Ca2In8Sn (Cmmm, no. 65), Hf atom occupying a Ca lattice site (Hf_Ca), 1 in 6 by HISS → mean density of states in a window of roughly ±0.4 eV centred on EF 0.409 states/eV per atom
GeO2, (001) film, about 10 Å thick by SOGGA → theoretical VBM–CBM gap 2.55 eV
TaNbB2 (P4/mmm, no. 123) by HSE → cell volume per atom 12.0 A^3/atom
Cu2CdGeSTe3(010) surface (Cm, no. 8), 8.4 Å film by r²SCAN → E_vac − E_CBM 4.07 eV
Rh2CoAl3 (P4/mmm, no. 123) by vdW-DF2 → mean density of states in a window of roughly ±0.2 eV centred on EF 0.297 states/eV per atom, degree of spin polarisation around EF 20.09 %, highest spin moment of any atom 0.324 μ_B
In2AlSb3(010) surface (Imm2, no. 44), 6.8 Å film by GGA-PBEsol → E_vac − E_CBM 4.57 eV
Hf4ZrS10 (C2/m), sheet, 2 layers by LDA → E_vac − E_CBM 5.52 eV
ferrous pyrophosphate (C2/m, no. 12), neutral O vacancy (V_O) (site 1 of 3), 33-atom cell by r²SCAN → mean outward NN displacement Δr around the defect -0.052 Å, largest host-atom relaxation distance 0.706 Å
GdTlSe2 (R-3m, no. 166) by r²SCAN → highest spin moment of any atom 7.021 μ_B
Rb2NaRhBr6, (10-10) film, about 13 Å thick (on the ordered crystal's own axes), with Cs for the outermost Rb by sX-LDA → theoretical VBM–CBM gap 3.02 eV
Zr2N2Se(10-11) surface (P63/mmc, no. 194), 12.2 Å film by r²SCAN → E_vac − E_VBM 5.81 eV
SrPdIn4(100) surface (P21/m, no. 11), 13.2 Å film by HSE → mean density of states in a window of roughly ±0.2 eV centred on EF 0.350 states/eV per atom